| Formula | Case | Theory | Remark | Reactive adsorption energy from the gas (negative if exothermic) [eV] |
|---|---|---|---|---|
| AlMe2(OiPr) adsorbed on bare TiN(111), ending in Ti | coverage 1.08 per nm², reacted: split into AlC5H12O (on Ti) and H (on Ti), 1 C-H bond opened | vdW-DF2 | the same calculation in r2SCAN+rVV10 missed its lab check; counts from the monomer, though the vapour can be largely dimers; other products may be lower | -3.95 |